Simulation summary

Crystal; Space group; System; Functional; Remark; Result
gas-phase dissociative electron attachment e⁻ + GaCl2(dmae) → GaCl(dmae) + Cl⁻; -; dmae: 2-dimethylaminoethoxo; B2GP-PLYP-D3(BJ)//ωB97X-D3(BJ); not checked against measurements; thermodynamic energy threshold E_thr at 0 K 1.06 eV
Σ59 (553)[1-10] symmetric tilt grain boundary in diamond-cubic C; -; -; r²SCAN; -; radius of the largest sphere that contains no nucleus 1.78 Å
low-density amorphous InGaZnO4 (5.24 g/cm³); -; "O atom (neighbours Ga at 2.01 Å (which has 5 O), Zn at 2.07 Å (5 O), In at 2.16 Å (4 O), In at 2.35 Å (6 O); 2.1 Å from the defect) at an O vacancy (charge +1; the missing O was bonded to 2 In and 1 Ga; nearest metals In at 1.9 Å, In at 2.0 Å, Ga at 2.1 Å, Ga at 2.9 Å and In at 3.5 Å)"; r²SCAN; "not checked against measurements; a learned potential made the glass; this form is never the stable one in HSE06"; "Fermi contact coupling A_iso of ¹⁷O -86.0 MHz; ¹⁷O hyperfine coupling Axx (smallest-magnitude principal value) -70.0 MHz; ¹⁷O hyperfine tensor eigenvalue of second-largest magnitude -70.0 MHz; largest-magnitude principal component of the oxygen-17 hyperfine interaction -118 MHz"
isolated neutral S–Cd diatomic system; -; lowest electronic state found; scalar-relativistic r²SCAN; -; "HOMO level at 0.25 Å separation -8.11 eV; HOMO level at 0.3 Å separation -6.37 eV; HOMO level at 0.35 Å separation -6.14 eV; HOMO level at 0.4 Å separation -3.02 eV; HOMO level at 0.45 Å separation -2.18 eV; HOMO level at 0.5 Å separation -2.35 eV"
hydroxylated (111) surface of MgO with a bridging OH coverage of 13.1 nm⁻²; -; Si atom (bonded to 4 Cl, and to O of the surface) of intact adsorbed SiCl4, coverage 1.09 per nm²; r²SCAN ΔSCF on r²SCAN+rVV10 geometries; "its lab check passed, but had no case like this; a bond of the surface opens"; Si 2p3/2 core-level binding energy (CLBE, from the surface's pre-adsorption vacuum level, aligned to one measured peak) 106.33 eV
a-HfSiO4; -; reaction Hf-O + HCl → Hf-Cl + H-O of one molecule with one Hf-O bond, lowest found in a search over such bonds; rev-vdW-DF2 on r²SCAN+rVV10 geometries; "the same calculation in r2SCAN+rVV10 missed its lab check on reaction energies; a learned potential made the glass; the search is unsure in glasses with a metal; the attacked bond doesn't fully break"; ΔE_rxn (vs. free molecule + empty glass, negative = favourable) -1.14 eV
initially bare Cu(100), after adsorbing 11.8 O per nm²; -; reaction O(g) → O(surface), 1.01 nm² cell; rev-vdW-DF2//r²SCAN+rVV10; "r2SCAN+rVV10 missed its lab check; a rebuilt layer, which a real surface needn't reach"; average reaction energy from zero to this coverage -4.63 eV
HN(CH3)2 adsorbed on the Si-terminated Mo3Si(110) surface; -; -; r²SCAN+rVV10//rev-vdW-DF2; the same calculation in rev-vdW-DF2 missed its lab check on binding energies; "adsorption Gibbs free energy ΔG_ads(T, p) at T = 200 °C and p = 10 Pa, harmonic approximation 0.04 eV; adsorption Gibbs free energy ΔG_ads(T, p) at T = 300 °C and p = 10 Pa, harmonic approximation 0.30 eV; adsorption Gibbs free energy ΔG_ads(T, p) at T = 400 °C and p = 10 Pa, harmonic approximation 0.56 eV"
wurtzite Al0.75Sc0.25N with Mg on 18.8% of the cation sites and compensating vacancies on 6.25% of the N sites; -; stress-free, one quasi-random Al27Sc12Mg9N45 cell; r²SCAN+rVV10; this method missed its lab check; "in-plane optical dielectric constant (perpendicular to c) 4.99; ε∞,∥ 5.50"
one Zn atom on a substrate-free 1H-WSe2 single layer with an isolated Se vacancy in the upper atomic plane of Se; -; where it lands from above; r²SCAN+rVV10; this method missed its lab check; atom height above the monolayer mid-plane 3.77 Å
the reaction TiI4* + AlI3* → AlI4* + TiI3* on Al-terminated Al3Ti(110); -; -; harmonic transition-state theory on optB88-vdW//rev-vdW-DF2; "the same calculation in rev-vdW-DF2 missed its lab check on barriers; the program warned about an electronic state; close to its periodic image, so may depend on the cell's size; only an estimate, as no saddle converged; further bonds break past the saddle"; "log₁₀(k1/s⁻¹), forward step, per site with θ = 1 for each adsorbed reactant, T = 200 °C -1.6; log₁₀(k1/s⁻¹), forward step, per site with θ = 1 for each adsorbed reactant, T = 300 °C 1.0; log₁₀(k1/s⁻¹), forward step, per site with θ = 1 for each adsorbed reactant, T = 400 °C 2.9"
single Cd atom on freestanding pristine hexagonal bilayer SiO2; -; where it lands; r²SCAN+rVV10; -; "Bader charge on the Cd atom 0.05 e; Hirshfeld spin moment of Cd 0.00 μB; net spin moment 0 μB; minimum Cd–O separation 3.71 Å; minimum Cd–Si separation 4.38 Å"
GaCl3 on clean Ir(111); -; coverage 0.98 per nm², intact; vdW-DF2; at best metastable, as a reacted form is lower in r2SCAN+rVV10; shortest interfacial Ga-Ir bond, adsorbate Ga to substrate Ir 2.48 Å
insertion reaction SiCl4 + SiH2 → SiH2ClSiCl3 in the gas phase; -; -; transition-state theory with Eckart tunneling on CCSD(T)//ωB97X-D3(BJ); "the same calculation in ωB97M-V missed its lab check on rates; overstated, as the saddle lies below the reactants; may be far slower at low pressure"; "log10 rate constant (cm3 molecule-1 s-1, 100 °C, high-P limit) -14.5; log10 rate constant (cm3 molecule-1 s-1, 200 °C, high-P limit) -14.2; log10 rate constant (cm3 molecule-1 s-1, 300 °C, high-P limit) -14.0; log10 rate constant (cm3 molecule-1 s-1, 400 °C, high-P limit) -13.8"
amorphous InGaZnO_x (In/Ga/Zn molar ratio 2/1/3); -; "O atom (bonded to 2 In, 1 Ga and 1 Zn; 2.63 Å from the defect) at interstitial H (charge -1; as H on metal; nearest metals Zn at 1.6 Å, Zn at 1.9 Å, Zn at 2.8 Å, Zn at 3.0 Å and In at 3.1 Å)"; LAK on r²SCAN geometries; "such values missed their lab check; a learned potential made the glass; the structure isn't a minimum in HSE06; usually not the lowest form at this charge"; ¹⁷O C_Q 2.91 MHz
α-Al2O3; R-3c; Se on O's site, net spin 0 μB at charge +2 and 1 μB at charge +1; r²SCAN; one charge is never the lowest (negative U); "configuration coordinate displacement ΔQ for the +2/+1 transition 7.44 amu^½ Å; max. atomic displacement, +2/+1 0.78 Å"
GaAs(110) with coadsorbed OH and H, one on each first-layer Ga and As atom, respectively; -; "Hf atom (in C6H18HfN3; bonded to 3 N, and to O of the surface) of the adsorbed product of the step O-H* + Hf(NMe2)4 → O-Hf(NMe2)3* + HNMe2, coverage 0.74 per nm²"; PBEsol ΔSCF on r²SCAN+rVV10 geometries; "not checked against measurements; the surface is metastable, as it has a lower form; the product may have lower forms; less sure for a transition metal in a compound"; Hf 4f7/2 BE shift vs. Hf coordinated by 4 N in a free TDMAH molecule -0.33 eV
a-InGaO (In:Ga = 1:5); -; "In atom (bonded to 6 O; 3.45 Å from the defect) at interstitial H (charge -1; as H on metal; nearest metals Ga at 1.5 Å, Ga at 2.8 Å, Ga at 3.1 Å, Ga at 3.3 Å and In at 3.4 Å)"; LAK on r²SCAN geometries; "such values missed their lab check, which had only other elements; a learned potential made the glass; usually not the lowest form at this charge"; QCC C_Q for In-115 -214 MHz
a-InGaO (In:Ga = 1:1); -; O atom (neighbours Ga at 1.89 Å (which has 5 O), In at 2.02 Å (6 O), In at 2.19 Å (5 O)), defect-free, quenched sample 1; HSE06 ΔSCF on r²SCAN geometries; "not checked against measurements; a learned potential made the glass"; O 1s core-level shift (CLS) from the mean O binding energy in the pristine film -0.61 eV
clean (-111) surface of monoclinic HfO2; -; ordered monolayer of the carboxylic acid C3H6O2 (R-COOH → RCOO* + H*, R = ethyl, H* on a surface anion), 2.29 molecules per nm², 1 per cell; rev-vdW-DF2; this kind of calculation missed its lab check; monolayer thickness (top atom of the uncoated surface to top atom of the molecules, excluding H) 3.5 Å
α-cristobalite SiO2 cut along the (101) plane and hydroxylated to 4.9 Q³ Si–OH groups per nm²; -; etch step (*O)3SiF + H2(g) → (*O)2SiHF + *OH (H2 breaking the Si-O back bond), 1.63 nm² cell; transition-state theory on HSE06-D3(BJ)//r²SCAN+rVV10 with a ωB97M-V cluster correction; r2SCAN+rVV10 missed its lab check on barriers; "base-10 logarithm of the reaction rate in s⁻¹ per unoccupied site, starting from the gaseous reactant at 1 Torr and 25 °C -40.6; base-10 logarithm of the reaction rate in s⁻¹ per unoccupied site, starting from the gaseous reactant at 1 Torr and 250 °C -21.5; base-10 logarithm of the reaction rate in s⁻¹ per unoccupied site, starting from the gaseous reactant at 1 Torr and 600 °C -11.4"
a-InZnO (In:Zn = 5:1); -; "In atom (bonded to 6 O; 3.99 Å from the defect) at interstitial H (charge -1; as a hydroxyl; nearest metals In at 2.7 Å, In at 2.8 Å, In at 2.8 Å, In at 2.8 Å and In at 2.9 Å)"; r²SCAN; "such values missed their lab check, which had only other elements; a learned potential made the glass; metals trap two of the electrons, and in HSE06 such forms are almost never as stable as charge +1; includes a lasting rearrangement of the glass"; "QCC C_Q for In-115 -174 MHz; EFG asymmetry parameter η 0.75"
5-fold site of α-AlF3(01-12); -; reaction Al* + N2H4(g) → Al(N2H4)* at a top Al atom (originally bonded to 5 F), 1.92 nm² cell; ωB97M-V//r²SCAN+rVV10; not checked against measurements; energy change on ligand uptake -2.47 eV
the reaction Al(acac)I2* → Al(acac)I* + I* on Al/Rh-terminated RhAl(110); -; acac: acetylacetonate; optB88-vdW//rev-vdW-DF2; "the same calculation in rev-vdW-DF2 missed its lab check; an adsorbate has partly split; the barrier may be too low, as DFT didn't follow the whole path"; Ea from the adsorbed reactant 0.11 eV
the gas-phase reaction IrCl(PF3)2 + NH3 → Ir(NH2)(PF3)2 + HCl; -; -; CCSD(T)//PBE0-D3(BJ); not checked against measurements; ΔH_rxn at 298 K 52.5 kJ mol⁻¹
displacement of 3 H2O from [Sn(H2O)5]²⁺(aq) by C2O4²⁻(aq) to form [Sn(C2O4)(H2O)2](aq); -; ligand, in any protonation state: oxalate; PBE0-D3(BJ)/SMD//B3LYP-D4 with no outer waters; "the same calculation in ωB97M-V/SMD missed its lab check; the method's mean absolute error on like measurements is 8.8 log units"; log K for binding at 25 °C 20.9
reactant complex of the gas-phase reaction HfCp2Cl2 + cyclo[OSiH2OSiH2] → Hf(OSiH2OSiH2Cl)Cp2Cl; -; "singlet; second reactant: a molecular model of a siloxane ring of two Si; surface modeled: silica"; r²SCAN-D4//ωB97X-D3(BJ); not checked against measurements; enthalpy relative to the separated reactants at 298 K -43.3 kJ mol⁻¹
Bi substituting for Sn in free-standing monolayer 1T-SnS2; -; -; rev-vdW-DF2; such values missed their lab check; "(0/-) level relative to the valence band maximum 0.82 eV; (0/-) level's depth below the conduction band minimum 0.66 eV; Fermi-level position of the 0/-1 charge-state transition, with the vacuum level as zero -6.12 eV"
zinc-blende SiGe; F-43m; Y on Si's site, an ordered alloy, charge -1, atom: Ge with 3 Si at 2.38 to 2.39 Å and 1 Y at 2.79 Å, 2.8 Å from the defect; r²SCAN ΔSCF; "such values missed their lab check; one k-point can split like atoms by about 0.3 eV"; "binding-energy shift of the Ge 2p photoemission peak from its position in the defect-free material -0.86 eV; initial-state Ge 2p binding-energy shift with respect to the pristine crystal -0.82 eV; final-state contribution to the Ge 2p core-level shift relative to the perfect crystal -0.04 eV"
β-Ga2O3 (C2/m) with 8.33% Ta occupancy of the Ga sublattice (N_Ta = 3.2×10²¹ cm⁻³); -; periodic array of neutral dopants, site beside 6 O, at the undoped r2SCAN lattice, no spin-orbit coupling; TASK on r²SCAN geometries; "not checked against measurements; dopant states pin the Fermi level, so the carrier count is an estimate"; EF − EC 1.193 eV
amorphous In-Zn oxide (In:Zn = 1:5); -; "Zn atom (bonded to 4 O; 2.89 Å from the defect) at interstitial H (charge +1; as a hydroxyl; nearest metals Zn at 2.3 Å, Zn at 2.4 Å, Zn at 2.4 Å, Zn at 2.5 Å and Zn at 2.9 Å)"; r²SCAN; "not checked against measurements; a learned potential made the glass; includes a lasting rearrangement of the glass; without the cell's charged background, about 0.2 eV higher per unit of positive charge; with the core hole its sign may differ"; "Zn 1s binding energy shift without final-state effects, relative to the Zn average in the defect-free film 0.20 eV; Zn 1s binding energy shift without final-state effects, relative to the same atom in the absence of the defect -0.21 eV"
*CH3CH2CH2CH2 → *CH3CH2CHCH2 + *H over Rh(211); -; -; r²SCAN+rVV10//rev-vdW-DF2; "the same calculation in rev-vdW-DF2 missed its lab check; the slab's lower magnetic state isn't used"; Ea from the adsorbed reactant 0.04 eV